First-principles data

| formula | space group | method | result |
|---|---|---|---|
| Co5P3Sc | Pnma | r²SCAN | Bader partial charge averaged over Sc sites 1.63 e; Bader partial charge averaged over Co sites 0.09 e; Bader partial charge averaged over P sites -0.69 e |
| VFeRu3 | P-1 | r²SCAN | Bader partial charge averaged over V sites 1.09 e; Bader partial charge averaged over Fe sites 0.25 e; Bader partial charge averaged over Ru sites -0.45 e |
| B4Ru5Y2 | Fmmm | r²SCAN | Bader partial charge averaged over Y sites 1.76 e; Bader partial charge averaged over Ru sites -0.46 e; Bader partial charge averaged over B sites -0.31 e |
| PtRhSr6 | Amm2 | r²SCAN+rVV10 | Bader partial charge averaged over Sr sites 0.86 e; Bader partial charge averaged over Rh sites -2.66 e; Bader partial charge averaged over Pt sites -2.50 e |
| face-centered cubic Ho | - | r²SCAN | Bader partial charge averaged over Ho sites 0.02 e |
| Zr4TiZn | Cmmm | r²SCAN | Bader partial charge averaged over Zr sites 0.41 e; Bader partial charge averaged over Ti sites -0.03 e; Bader partial charge averaged over Zn sites -1.38 e |
| CoGa4LaNi2 | R-3m | r²SCAN | Bader partial charge averaged over La sites 1.42 e; Bader partial charge averaged over Co sites -0.19 e; Bader partial charge averaged over Ni sites -0.54 e; Bader partial charge averaged over Ga sites -0.04 e |
| Ta14AuS2 | R-3 | r²SCAN | Bader partial charge averaged over Ta sites 0.37 e; Bader partial charge averaged over Au sites -1.87 e; Bader partial charge averaged over S sites -1.64 e |
| Bi2NaO11Sb3 | Pn-3 | r²SCAN | Bader partial charge averaged over Na sites 0.89 e; Bader partial charge averaged over Bi sites 1.99 e; Bader partial charge averaged over Sb sites 3.08 e; Bader partial charge averaged over O sites -1.28 e |
| ZrTa6Sn6 | P6/mmm | r²SCAN | Bader partial charge averaged over Zr sites 1.41 e; Bader partial charge averaged over Ta sites 0.45 e; Bader partial charge averaged over Sn sites -0.68 e |
| HfNb4S8 | P6_3/mmc | r²SCAN | Bader partial charge averaged over Hf sites 2.18 e; Bader partial charge averaged over Nb sites 1.50 e; Bader partial charge averaged over S sites -1.02 e |
| Hf4Sn3V | I4/mcm | r²SCAN | Bader partial charge averaged over Hf sites 1.00 e; Bader partial charge averaged over V sites 0.57 e; Bader partial charge averaged over Sn sites -1.52 e |
| YScCTe | P-6m2 | r²SCAN | Bader partial charge averaged over Y sites 1.79 e; Bader partial charge averaged over Sc sites 1.71 e; Bader partial charge averaged over C sites -2.25 e; Bader partial charge averaged over Te sites -1.26 e |
| Ga2IrNi | P4/mmm | r²SCAN | Bader partial charge averaged over Ni sites -0.31 e; Bader partial charge averaged over Ir sites -0.93 e; Bader partial charge averaged over Ga sites 0.62 e |
| NASICON-type CdO24P6Zr4 | - | r²SCAN | Bader partial charge averaged over Cd sites 1.46 e; Bader partial charge averaged over Zr sites 2.82 e; Bader partial charge averaged over P sites 3.91 e; Bader partial charge averaged over O sites -1.51 e |
| AlFe6Si5 | Immm | r²SCAN | Bader partial charge averaged over Fe sites -0.73 e; Bader partial charge averaged over Al sites 2.28 e; Bader partial charge averaged over Si sites 0.42 e |
| Sc3AlO6 | Cmc21 | r²SCAN | Bader partial charge averaged over Sc sites 2.11 e; Bader partial charge averaged over Al sites 2.54 e; Bader partial charge averaged over O sites -1.48 e |
| Ba3Cu2Zn4 | P-6m2 | r²SCAN | Bader partial charge averaged over Ba sites 1.16 e; Bader partial charge averaged over Cu sites -0.66 e; Bader partial charge averaged over Zn sites -0.54 e |
| Ca3GaZn8 | R3m | r²SCAN | Bader partial charge averaged over Ca sites 1.30 e; Bader partial charge averaged over Zn sites -0.45 e; Bader partial charge averaged over Ga sites -0.32 e |
| Cu4Ga8Yb | I4/mmm | r²SCAN | Bader partial charge averaged over Yb sites 1.35 e; Bader partial charge averaged over Cu sites -0.23 e; Bader partial charge averaged over Ga sites -0.05 e |
| Bi4FePd15 | P4/mmm | r²SCAN | Bader partial charge averaged over Fe sites 0.82 e; Bader partial charge averaged over Pd sites -0.23 e; Bader partial charge averaged over Bi sites 0.66 e |
| AsRu6V5 | Immm | r²SCAN | Bader partial charge averaged over V sites 1.08 e; Bader partial charge averaged over Ru sites -0.87 e; Bader partial charge averaged over As sites -0.19 e |
| C16H28O2S2Si4 | P-1 | r²SCAN+rVV10 | Bader partial charge averaged over H sites 0.03 e; Bader partial charge averaged over Si sites 3.06 e; Bader partial charge averaged over C sites -0.64 e; Bader partial charge averaged over O sites -1.69 e; Bader partial charge averaged over S sites 0.22 e |
| La8As3Te4S | R-3m | r²SCAN+rVV10 | Bader partial charge averaged over La sites 1.57 e; Bader partial charge averaged over As sites -1.84 e; Bader partial charge averaged over Te sites -1.36 e; Bader partial charge averaged over S sites -1.57 e |
| CCrGaY2 | P4/mmm | r²SCAN | Bader partial charge averaged over Y sites 1.64 e; Bader partial charge averaged over Cr sites 0.37 e; Bader partial charge averaged over Ga sites -1.58 e; Bader partial charge averaged over C sites -2.06 e |
| BaCuZn2 | R3m | r²SCAN | Bader partial charge averaged over Ba sites 1.14 e; Bader partial charge averaged over Cu sites -0.52 e; Bader partial charge averaged over Zn sites -0.31 e |
| FeNbPtRu | Pmmm | r²SCAN | Bader partial charge averaged over Nb sites 1.38 e; Bader partial charge averaged over Fe sites 0.39 e; Bader partial charge averaged over Ru sites -0.54 e; Bader partial charge averaged over Pt sites -1.23 e |
| PtTi5Zn4 | P4/mmm | r²SCAN | Bader partial charge averaged over Ti sites 1.17 e; Bader partial charge averaged over Pt sites -1.77 e; Bader partial charge averaged over Zn sites -1.03 e |
| AuSn4Te5 | I4/mmm | r²SCAN+rVV10 | Bader partial charge averaged over Au sites -0.14 e; Bader partial charge averaged over Sn sites 0.67 e; Bader partial charge averaged over Te sites -0.51 e |
| Gd3Hg2Ni2 | Cmmm | r²SCAN | Bader partial charge averaged over Gd sites 1.44 e; Bader partial charge averaged over Ni sites -0.90 e; Bader partial charge averaged over Hg sites -1.27 e |
| In2O7P2 | P2_1/c | r²SCAN | Bader partial charge averaged over In sites 1.53 e; Bader partial charge averaged over P sites 3.88 e; Bader partial charge averaged over O sites -1.55 e |
| Ag3Au2Zn2 | Immm | r²SCAN | Bader partial charge averaged over Ag sites 0.01 e; Bader partial charge averaged over Au sites -0.40 e; Bader partial charge averaged over Zn sites 0.38 e |